First-principles data

[PBEsol ΔSCF on r2SCAN+rVV10 geometries] clean C54 TiSi₂(001) surface, surface Ti atom (bonded to 8 Si, and to F of the adsorbate; 0.1 Å above the adsorbate-free surface's top heavy atom; one of 3 alike) beside reacted SF6 (split into F3S (on Si) and 3 × F (on Ti)), coverage 0.64 per nm² (remark: its lab check passed, but had no case like this; the thin slab distorts; the surface is metastable, as it has a lower form; its calibration, in a metal, may not carry over; other products may be lower): EB(Ti 2p3/2) (EF = 0, calibrated to one experimental line) = 454.40 eV
[RPBE ΔSCF on r2SCAN+rVV10 geometries] clean TiN(100) surface, surface Ti atom (bonded to 5 N, and to N of the adsorbate; level with the adsorbate-free surface's top heavy atom; one of 2 alike) beside the adsorbed product of the step SiMe2(NMe2)2 → SiMe2(NMe2)* + NMe2*, coverage 0.86 per nm² (remark: its lab check passed, but had no case like this; its calibration, in a metal, may not carry over; the product may have lower forms): EB(Ti 2p3/2) (EF = 0, calibrated to one experimental line) = 454.96 eV